DFT results

[LDA] La₅FeAg₂, (010) film, about 12 Å thick (on the ordered crystal's own axes), with Ce for the outermost La: density of states within about 0.2 eV of the Fermi energy = 1.783 states/eV per atom
[LDA] Sr₂CaAs₂O₈ (space group #166) (remark: doubtful: it includes the strain energy of another functional's geometry): formation energy = -2.54 eV/atom
[HSE06] TiPd2 (space group I4/mmm): computed Eg = 0.00 eV
[r²SCAN+SOC] ordered Mg₀.₄Cd₀.₆S₀.₄Se₀.₆ (space group #8): hole eff. mass (directional harmonic avg.) = 0.447 m₀